| Compound | Space group | Case | Theory | Remark | Result |
|---|---|---|---|---|---|
| Si | Fd-3m | ordered alloy with B on 1 of 8 Si sites, neutral Si7B cell of symmetry P-43m, in shear on (111) along [11-2], other stresses relaxed | HSE06 on r2SCAN geometries | not checked against measurements; a rough estimate, from a coarse k-mesh; earlier instabilities weren't tested | ideal shear strength (estimated at r2SCAN's peak strain) 9.26 GPa |
| aluminum nitride | #186 | ordered substitutional alloy with In occupying 1/8 of the Al sites, wurtzite-type, uncharged Al7InN8 cell in space group P3m1, under pure shear stress along [-12-10] on (10-10), remaining stresses relaxed | PBEsol | not checked against measurements; earlier instabilities weren't tested | ideal shear strength (first peak of the true stress) 15.6 GPa; engineering shear strain at the peak stress 21 %; change in the ideal shear strength from the pure host's -7.1 % |
| lithium niobate | #161 | LiNbO3 prototype, fully relaxed shear in the (0001)[-1100] slip system | PBEsol | the same calculation in r2SCAN missed its lab check | ideal shear strength (first peak of the true stress) 10.3 GPa |
| zirconia | #137 | tetragonal structure, in shear on (011) along [100], other stresses relaxed | PBEsol | the same calculation in r2SCAN missed its lab check | ideal shear strength (first peak of the true stress) 1.85 GPa |
| GaAs | F-43m | ordered alloy with Al on 1 of 4 Ga sites, neutral Ga3AlAs4 cell of symmetry P-43m, in shear on (111) along [11-2], other stresses relaxed | r²SCAN | not checked against measurements; another distortion may set in much earlier; earlier instabilities weren't tested | ideal shear strength (first peak of the true stress) 6.39 GPa; engineering shear strain at the peak stress 42 %; change in the ideal shear strength from the pure host's 0.6 % |
| nickel monosilicide | #62 | MnP prototype, b < a < c setting, pure shear stress on (010) along [001], other strains free to relax | PBEsol | the same calculation in r2SCAN missed its lab check; not well converged with the k-mesh, so an early peak may not be real | ideal shear strength (first peak of the true stress) 9.91 GPa |
| molybdenum disilicide | #139 | C11b-type, sheared along [110] on the (001) plane, remaining stresses relaxed to zero | r²SCAN | this method missed its lab check | ideal shear strength (first peak of the true stress) 36.5 GPa; ratio of the ideal strength to the shear modulus 0.171 |
| indium phosphide | #216 | under (001)[110] shear, all other stress components relaxed | r²SCAN | this method missed its lab check | ideal shear strength (first peak of the true stress) 10.0 GPa; ratio of the ideal strength to the shear modulus 0.219 |
| strontium titanate | #221 | cubic perovskite lattice, sheared along [100] on the (001) plane, other strains unconstrained | RPBE | the same calculation in r2SCAN missed its lab check; in r2SCAN the structure is unstable, or nearly so, even before it's strained; earlier instabilities weren't tested | ideal shear strength (first peak of the true stress) 26.2 GPa |
| carbon | #227 | ordered substitutional alloy with Ga occupying 1/16 of the C sites, cell formula C15Ga, SG F-43m, charge 0, shear plane (111), shear direction [11-2], other σij = 0 | RPBE | not checked against measurements; earlier instabilities weren't tested | ideal shear strength (first peak of the true stress) 47.6 GPa; engineering shear strain at the peak stress 22.4 %; change in the ideal shear strength from the pure host's -46.7 % |
| silicon carbide | #186 | 4H, (11-22)[11-2-3] shear, all other stress components relaxed | PBEsol | the same calculation in r2SCAN missed its lab check | ideal shear strength (first peak of the true stress) 51.7 GPa |
| Si3N4 | P63/m | β-Si3N4-type structure, in shear on (01-10) along [2-1-10], other stresses relaxed | PBEsol | the same calculation in r2SCAN missed its lab check | ideal shear strength (first peak of the true stress) 17.4 GPa |